Calculated properties

| Formula | Symmetry | Case | Method | Remark | Result |
|---|---|---|---|---|---|
| BCl₂ adsorbed on the Ni (111) facet | - | - | rev-vdW-DF2 | - | q_ads (Bader) -0.20 e; change in work function due to adsorption of one adsorbate per 0.85 nm² -0.08 eV; highest-frequency harmonic mode of the adsorbate 649 cm-1 |
| tungsten disilicide | I4/mmm | Taᵢ diffusion | r2SCAN | not checked against measurements | activation energy for migration within the (001) plane 1.93 eV; upper limit on the migration energy for diffusion in all three dimensions 4.05 eV; E_int − E_min, with E_int for the true interstitial and E_min for the lowest-energy form, on a host site 0.49 eV; migration barrier for purely interstitial diffusion, without occupying a host lattice site 1.44 eV |
| CH₃CH₂CH₂CH₃ adsorbed on the Ir (211) facet | - | - | optB88-vdW//rev-vdW-DF2 | the same calculation in rev-vdW-DF2 missed its lab check on binding energies | ΔG_ads (harmonic approximation, 200 °C, 10 Pa) 0.33 eV; ΔG_ads (harmonic approximation, 300 °C, 10 Pa) 0.56 eV; ΔG_ads (harmonic approximation, 400 °C, 10 Pa) 0.79 eV |
| clean Ru(0001) | - | reaction Hf(NMe2)4 → C8H23HfN4* + H* (by C-H scission; Hf(NMe2)4 = tetrakis(dimethylamido)hafnium) at a full inhibitor layer of CF3COOH (bound by CF3COOH → C2O2F3* + ½ H2; 6.3 per nm²), surface cell area 1.57 nm² | r2SCAN+rVV10 | not checked against measurements; a higher saddle may lie on the way; other bonds change too; the inhibitors move aside, over an unknown barrier | energy of the transition state with respect to the separated reactants 1.87 eV; shift of the transition-state energy by the inhibitor, inhibited less uninhibited surface, each at its best site 5.45 eV |
| SF₆ on the bare CoSi₂(111) surface, terminated by a complete Si-Co-Si trilayer | - | molecular adsorption, coverage 0.91 nm⁻² | r2SCAN+rVV10 | not checked against measurements; at best metastable, as a reacted form is lower in r2SCAN+rVV10 | binding energy to the surface (negative if bound) -0.22 eV |
| monoclinic zirconia | P2₁/c | point defect Ir(Zr), charge -1, atom: Zr with 7 O at 2.05 to 2.31 Å, 3.7 Å from the defect | r2SCAN | - | ground-state Bader charge of Zr 2.65 e; defect-induced change in the Bader charge on zirconium -0.01 e |
| Mo | Im-3m | H-N pair (interstitial H and interstitial N), 108-site supercell, 3.22 Å apart, sharing 1 host neighbour, H beside 4 Mo, N beside 6 Mo | r2SCAN | not checked against measurements; the interaction reaches far, so further shells and periodic images may matter | pair binding energy (positive when binding is favorable) 0.037 eV |
| perovskite SrTiO₃:Y,F (1 Y_Ti + 1 F_O per 8 f.u.) | - | stress-free P1 structure, lowest-energy arrangement identified | DD-PBE0 on r2SCAN+rVV10 geometries | not checked against measurements | calculated band gap 3.95 eV |
| clean Cu(111) | - | reaction HfCpCl3 → HfCl3* + C5H5* (HfCpCl3 = trichloro(cyclopentadienyl)hafnium) at a full inhibitor layer of aniline (bound by aniline → C6H6N* + ½ H2; 5.4 per nm²), surface cell area 1.48 nm² | rev-vdW-DF2//r2SCAN+rVV10 | not checked against measurements; a surface atom is drawn up, over an unknown barrier; from a constrained structure, not a true saddle | energy of the transition state with respect to the separated reactants 2.82 eV; activation energy from the adsorbed state 3.24 eV; shift of the transition-state energy by the inhibitor, inhibited less uninhibited surface, each at its best site 2.51 eV |
| α-cristobalite SiO2(101) with 4.9 single silanols per nm² | - | etch step (*O)3Si(OH) + H2O(g) + H2O(g) → (*O)2Si(OH)2 + *OH + H2O(g) (H2O breaking the Si-O back bond, with a second H2O as the proton's relay), 1.63 nm² cell | ωB97M-V//r2SCAN+rVV10 with a CCSD(T) cluster correction | r2SCAN+rVV10 missed its lab check on barriers; a higher saddle may lie on the way | activation barrier relative to the adsorbed state 1.88 eV; E_TS − E_separated reactants 0.53 eV; activation energy of the reverse reaction, measured from the adsorbed products 0.46 eV |
| amorphous MoO3 with 4.1 OH per nm² (a model of molybdenum's native oxide) | - | MoO2Cl2 adsorbed on a full inhibitor layer of 3-hexyne (bound by hexyne + H* → C6H11*; 2.7 per nm²), less one molecule per cell,, 1.46 nm² cell, gas at 10 Pa | transition-state theory on optB88-vdW//r2SCAN+rVV10 | not checked against measurements; one patch of a glass that a learned potential made; with estimated vibrations | lg θ_eq for molecular adsorption at 400 °C, with no reactions considered -8.4 |
| amorphous In-Ga-Zn oxide (In:Ga:Zn = 1:1:4) | - | O atom (bonded to 1 Ga and 3 Zn; 3.93 Å from the defect) at interstitial H (charge +1; as a hydroxyl; nearest metals In at 2.5 Å, Zn at 2.5 Å, Zn at 2.5 Å, Zn at 2.7 Å and In at 2.8 Å) | r2SCAN | not checked against measurements; a learned potential made the glass; includes a lasting rearrangement of the glass; without the cell's charged background, about 0.2 eV higher per unit of positive charge; with the core hole its sign may differ | O 1s binding energy shift in the initial-state approximation, relative to the O mean in the pristine film -0.22 eV; initial-state oxygen 1s core-electron binding energy minus that of the same atom without the defect -0.10 eV |
| SiF4 adsorbed on Si-terminated ZrSi2(021) (axes c < a < b) | - | - | optB88-vdW//rev-vdW-DF2 | the same calculation in rev-vdW-DF2 missed its lab check on binding energies | ΔG_ads (harmonic approximation, 200 °C, 10 Pa) 0.79 eV; ΔG_ads (harmonic approximation, 300 °C, 10 Pa) 1.00 eV; ΔG_ads (harmonic approximation, 400 °C, 10 Pa) 1.20 eV |
| an O vacancy near the interface of amorphous Al2O3 on amorphous InGa3Zn2O8 | - | 0.3 Å into the amorphous InGa3Zn2O8 from interface 1, total charge +2, reaction: H in the O vacancy + H on a nearby anion → the vacancy + H2 | r2SCAN + harmonic transition-state theory | one path at one site in one model; only H's modes are counted; no tunnelling; not checked against measurements | KIE (k_H/k_D) of the forward reaction at 125 °C 4.6; KIE (k_H/k_D) of the forward reaction at 400 °C 2.7; reverse H/D kinetic isotope effect at 125 °C 2.3; reverse H/D kinetic isotope effect at 400 °C 2.1 |
| gaseous GaF2Br | - | name: bromodifluorogallium | PBE0-D3(BJ)//ωB97X-D3(BJ) | not checked against measurements | adiabatic ionization energy 11.33 eV; vertical EA 0.74 eV; adiabatic EA 1.93 eV; first VDE of the corresponding monoanion 3.21 eV |
| SiH₃Cl on H-terminated Si(111), all top-layer Si dangling bonds capped by H | - | molecular adsorption, coverage 0.87 nm⁻² | r2SCAN+rVV10 | - | surface preparation energy (distortion to the adsorption geometry) 0.00 eV; adsorbate deformation energy 0.00 eV; interaction term of the adsorption energy, with adsorbate and surface in their deformed geometries -0.18 eV; adsorption energy contribution from nonlocal vdW correlation -0.14 eV; ΔZPVE upon adsorption 0.01 eV; largest harmonic wavenumber of the adsorbed species 2254 cm-1 |